Computed values

Q: What does r2SCAN+rVV10 give for the reaction Ru(chd)(CO)3 → Ru(chd)(CO)2* + CO (neutral ligand's displacement; chd = 1,3-cyclohexadiene) on β-Si₃N₄(0001) bearing 6.0 NH₂ groups and 6.0 NH groups per nm² (1.50 nm² surface cell)?
A: The Ru-N distance at the transition state (a bond that the reaction forms) is 2.77 Å, the Ru-C distance at the transition state (a bond that the reaction breaks) is 2.68 Å and the lower bound on the transition state's imaginary frequency is 129 cm-1.